{"formula": "monoclinic CoFe3P8", "sg": "#10", "xc": "r2SCAN meta-GGA", "largest local moment [Bohr magnetons]": 0.52, "magnetization [T]": 0.01, "absolute DOS spin polarization at EF [%]": 76, "magnetic energy difference ΔE = E_other − EFM (lowest-energy other order) [meV per magnetic atom]": 7}